{"formula": "wurtzite AlN with Mg on 4.17% of the cation sites and Zr on 4.17% of the cation sites", "case": "stress-free, one quasi-random Al44Mg2Zr2N48 cell, single domain", "xc": "PBEsol", "remark": "the same calculation in r2SCAN+rVV10 missed its lab check", "piezoelectric strain constant d33 [pm/V]": 8.1, "piezoelectric strain constant d31 [pm/V]": -3.2, "piezoelectric strain constant d15 [pm/V]": -3.3, "d33,f (clamped film, along c) [pm/V]": 5.77}